DFT results

| crystal | space group | system | functional | remark | result | experimental value |
|---|---|---|---|---|---|---|
| Pt5S4Se5Te | #156 | neutral Se-on-S antisite (site 2 of 4), 45-atom supercell, referenced to the pure elements | HSE06+D3(BJ) | doubtful: it includes the strain energy of another functional's geometry | E_form -0.03 eV | - |
| Ca2Cu2Ga | #15 | (010) facet, t_film = 11.1 Å | DFT-r2SCAN | - | vacuum work function 3.13 eV | - |
| Ra2SrPtO6 | #225 | - | DFT-PBEsol | - | compression modulus 111 GPa | - |
| AgAl5 | #123 | Cd incorporated on the Al sublattice (site 1 of 3), 1 out of 20 | r2SCAN-L | - | D(E) averaged from about 0.4 eV below to about 0.4 eV above E_F 0.387 states/eV per atom | - |
| Ra2CaWO6 | #225 | (110) facet, t_film = 9.0 Å | DFT-PBEsol | doubtful: the cell isn't fully relaxed | E_vac − E_VBM 5.27 eV | - |
| InPd4Sb3 | #44 | (100) facet, t_film = 8.1 Å | DFT-HSE06 | - | D(E) averaged from about 0.2 eV below to about 0.2 eV above E_F 0.489 states/eV per atom | - |
| K2AcLaS4 | P2/m | neutral Cu interstitial, 32-atom cell, from the pure elements | MACE-MPA-0 (machine-learned potential) | - | E_form 1.34 eV | - |
| Zn2Cd2SSe2Te | #38 | - | HSE12 | - | electron band mass 0.15 m₀ | - |
| Y2CdSe4 | #141 | P incorporated on the Se sublattice, 1 out of 16 | DFT-PBEsol | doubtful | cell spin magnetic moment 0.294 Bohr magnetons; maximum spin magnetic moment on a single atom 0.091 Bohr magnetons | - |
| SnGe2Si9 | #8 | Bi incorporated on the Sn sublattice, 1 out of 4 | DFT-PBEsol | doubtful: it relaxed to a cell whose proportions differ from the given one's by over 8% | energy of substitution 0.98 eV | - |
| InVCGe | - | freestanding sheet | WC | - | calculated band gap 0.00 eV | - |
| Nb3Si2 | #127 | Ir incorporated on the Nb sublattice (6-fold site), dopant: Ir, 8.33% | DFT-PBEsol | doubtful: the average over energy may be far from the value at the Fermi level itself, and can even change the other way | D(E) averaged from about 0.4 eV below to about 0.4 eV above E_F 0.592 states/eV per atom | - |
| Al5P3As2 | #5 | neutral As-site vacancy, 30-atom host supercell | DFT-HSE06 | - | average outward relaxation of the first-neighbor shell around the defect -0.240 Å; largest host-atom relaxation distance 0.409 Å | - |
| Li2HfBr6 | P-31m | sheet, 2 layers | r2SCAN+D3(BJ) | - | cleaving energy 0.21 J m⁻² | - |
| Y2NiCuC | P4/mmm | neutral Cu vacancy, 30-atom cell | DFT-PBEsol | - | D(E) averaged from about 0.4 eV below to about 0.4 eV above E_F 0.633 states/eV per atom | - |
| La2PdCu3As4 | #115 | neutral Cu-on-La antisite, 30-atom host supercell | DFT-r2SCAN | - | average outward relaxation of the first-neighbor shell around the defect -0.008 Å; largest host-atom relaxation distance 0.361 Å | - |
| Hf3Ge | #1 | - | r2SCAN-L | - | D(E) averaged from about 0.4 eV below to about 0.4 eV above E_F 0.844 states/eV per atom | - |
| Ge7S3Se2Te2 | #1 | I incorporated on the Te sublattice (site 2 of 2), 1 out of 4 | DFT-r2SCAN | doubtful: it includes the strain energy of another functional's geometry | energy of substitution 0.97 eV | - |
| Sr3Au2In7 | #12 | - | PET-MAD-S 1.6 (machine-learned potential) | without LO-TO splitting | highest Γ-point phonon frequency 174 cm-1 | - |
| AgCu8Se6 | #148 | neutral Cu self-interstitial, 30-atom host supercell | HSE12s | - | D(E) averaged from about 0.4 eV below to about 0.4 eV above E_F 0.378 states/eV per atom | - |
| WRhPt14 | #123 | - | HISS | - | D(E) averaged from about 0.4 eV below to about 0.4 eV above E_F 0.762 states/eV per atom | - |
| GaAl4As2Sb3 | Cm | - | r2SCAN+rVV10 | - | hole effective mass (harmonic mean over directions) 0.278 m₀ | - |
| angelellite (Fe4As2O11) | - | Mn incorporated on the Fe sublattice (site 2 of 2), 1 out of 8 | DFT-PBEsol | not the ground state | D(E) averaged from about 0.4 eV below to about 0.4 eV above E_F 0.459 states/eV per atom; spin polarization P close to the Fermi level -64.30 %; cell spin magnetic moment 33 Bohr magnetons; maximum spin magnetic moment on a single atom 3.745 Bohr magnetons | - |
| Ca3MgO4 | #65 | - | TPSSh | - | calculated width of the largest electronic gap close to E_F 4.967 eV; calculated occupied-unoccupied gap 4.967 eV | - |
| Rb3MgH5 | I4/mcm | K substituting for Rb (8-fold site), 1 in 12 | DFT-HSE06 | - | calculated width of the largest electronic gap close to E_F 4.062 eV; calculated occupied-unoccupied gap 4.062 eV | - |
| TiTaW2Mo4 | R-3m | - | DFT-PBEsol | - | D(E) averaged from about 0.4 eV below to about 0.4 eV above E_F 0.623 states/eV per atom; Voigt–Reuss–Hill shear modulus 107.0 GPa; E_VRH 282.5 GPa; C11 396.6 GPa; C12 187.5 GPa; C13 199.8 GPa | - |
| TiSi2NbC4 | P3m1 | neutral Ti vacancy, 32-atom cell, from the pure elements | SevenNet-0 (machine-learned potential) | - | E_form 7.00 eV | - |
| Nb4NiAs | #124 | neutral As-site vacancy, 24-atom supercell, referenced to the pure elements | r2SCAN+rVV10 | - | E_form 2.14 eV | - |
| Pt2Si3 | #194 | - | rMS-RPBEl | - | D(E) averaged from about 0.4 eV below to about 0.4 eV above E_F 0.272 states/eV per atom | - |
| Sr2Ir3Rh | #166 | - | DFT (LDA) | - | calculated band gap 0.00 eV | - |
| BiTe2 | #12 | freestanding sheet, layer count 2 | rVV10 | - | cleaving energy 0.52 J m⁻² | - |
| D019 Ni3Al | - | - | DFT-HSE06 | doubtful: it includes the strain energy of another functional's geometry | E_form -0.42 eV/atom | Ni3Al (Cu3Au type, Pm-3m): formation enthalpy -37.6 kcal/mol, or -0.408 eV/atom |